Simulation summary

Calculations on a Si atom (in SiH; bonded to H, and to 3 Pd of the surface) of reacted SiH2I2 (split into SiH (on Pd), H (on Pd) and 2 × I (on Pd)) on bare Pd(111) slab (coverage 0.95 × 10¹⁴ cm⁻²) with r2SCAN on r2SCAN+rVV10 geometries (remark: other products may be lower) yield a ground-state QTAIM charge of Si of 1.83 e, a Bader charge of Si with the core hole (hole charge included) of 0.62 e and an increase in the adsorbate's Bader electron population with the core hole (an overestimate of the charge transfer) of 1.89.
With ωB97M-V//ωB97X-D3(BJ), we obtain for gaseous Nb(SiMe3)F3 (name: trifluoro(trimethylsilyl)niobium) (remark: not checked against measurements; a ground state's spin is unsure) an adiabatic IE with rearrangement upon ionization of 6.90 eV.
Calculations on Hf-site Ti adjacent to Hf-site Lu in monoclinic HfO2 (#14) (charge +1, spin 1, about C1 symmetry, nucleus: Ti with 7 O at 1.82 to 2.22 Å, part of the defect, 2.08 Å from the atom with the most spin) with DFT-HSE06 yield a Voronoi spin population of the atom of -0.035 electrons, a net s-electron spin within the atom's projector augmented-wave sphere of -0.002 electrons, a l = 1 component of the spin population in the atom's PAW sphere of -0.003 electrons and an integrated d spin density inside the atomic PAW sphere of -0.034 electrons.
With ωB97M-V/SMD//B3LYP-D4, we obtain for the cleavage of the Si–H bond in the Si(OSiH3)2(SiH3)–H cluster model of native silicon oxide by NH2O⁻ in aqueous solution (3 added explicit waters, c(etchant) = 1 mol/L, along the associative path) (remark: this method missed its lab check) a gas-phase electronic term ΔE‡_gas of the Gibbs energy of activation at 25 °C of 109.4 kJ mol⁻¹, an implicit solvation contribution to the free energy barrier at 25 °C of -39.0 kJ mol⁻¹, a contribution of the zero-point energy change to the free energy of activation at 25 °C of -19.8 kJ mol⁻¹, a thermal enthalpy contribution to the Gibbs free energy of activation at 25 °C of -0.3 kJ mol⁻¹ and a −TΔS contribution to ΔG‡ at 25 °C of 1.5 kJ mol⁻¹.
Calculations on interstitial W in MgZn3Se4 (P-43m) (an ordered alloy) with r2SCAN with HSE06 band edges (remark: a lower state may be missing; spin-orbit coupling matters here, and is left out; less sure for a partly filled d or f shell; the host's gap may be too narrow) yield a (+2/+1) level relative to the valence band maximum of 1.61 eV and a (+2/+1) level's depth below the conduction band minimum of 1.03 eV.
Calculations on La/Mo-codoped Hf0.5Zr0.5O2 in the antipolar Pbca phase, 12.5 cation% La and 6.25 cation% Mo (relaxed lattice parameters and positions (zero stress), one Hf13Zr13La4Mo2O64 SQS, no configurational averaging) with r2SCAN+rVV10 yield an effective number of nearest neighbors of La of 6.9, a mean bond length around La of 2.385 Å, an effective number of nearest neighbors of Hf of 6.6, a mean bond length around Hf of 2.138 Å, an effective number of nearest neighbors of Zr of 6.6 and a mean bond length around Zr of 2.149 Å.
Calculations on the reaction N2H4* → NH2NH* + H* on Mo(110) with 1.1 toluene per nm² preadsorbed (surface cell area 1.75 nm²) with harmonic transition-state theory on r2SCAN+rVV10//rev-vdW-DF2 (remark: the same calculation in rev-vdW-DF2 missed its lab check on clean surfaces' barriers; any barrier to entering the layer is left out) yield a log10 of the reactive sticking coefficient at 300 °C, neglecting site blocking by the layer of 0.0.
Calculations on Ti-site Cd in hexagonal AlCTi2 (#194) with DFT-r2SCAN (remark: not checked against measurements) yield a heat of solution of cadmium (references: bulk Cd and bulk Ti) of 3.64 eV.
Calculations on the etch step SF4(g) → F (on 1 W) + SF3 (on 1 O) (SF4 breaking its S-F bond) on bare monoclinic WO3(001) (1.08 nm² cell) with HSE06-D3(BJ)//r2SCAN+rVV10 (remark: not checked against measurements) yield an adsorption energy before reaction (negative if bound) of -0.68 eV and a reaction energy relative to the separated reactants of 0.04 eV.
Calculations on *CH3CH2I → *CH2CH2I + *H on PF3*-precovered Rh(111), 3.0 PF3* nm⁻² (surface cell area 1.01 nm²) with harmonic transition-state theory on optB88-vdW//rev-vdW-DF2 (remark: the same calculation in rev-vdW-DF2 missed its lab check on clean surfaces' barriers; any barrier to entering the layer is left out; further bonds break past the saddle) yield a log10 of the reactive sticking coefficient at 300 °C, neglecting site blocking by the layer of -0.1.
Calculations on an O atom (bonded to 1 In and 2 Ga; 2.62 Å from the defect) at an O vacancy (charge 0; the missing O was bonded to 3 Ga; nearest metals Ga at 1.5 Å, Ga at 1.5 Å, Ga at 2.4 Å, Ga at 3.0 Å and Ga at 3.0 Å) in amorphous ternary oxide containing indium and gallium in a mole ratio of 1 to 2 with DFT-r2SCAN (remark: such values missed their lab check; a learned potential made the glass) yield a ¹⁷O QCC (C_Q) of 4.58 MHz and a quadrupolar asymmetry parameter ηQ of 0.07.
With DFT-HSE06, we obtain for Si-site vanadium adjacent to a Si-on-C antisite defect in 4H-CSi (4H polytype, charge -1, spin 1, on the quasi-cubic site of C and the quasi-cubic site of Si, about C3v symmetry, nucleus: V with 4 C at 2.00 to 2.42 Å and 4 Si at 2.28 to 2.65 Å, part of the defect and with the most spin) (remark: transition-metal guests' couplings missed their lab check; the orbital term is left out, and may be large) an isotropic ⁵¹V hyperfine coupling constant of -56.5 MHz and an axial anisotropy (A∥ − A_iso)/2 of the ⁵¹V hyperfine tensor of 39.4 MHz.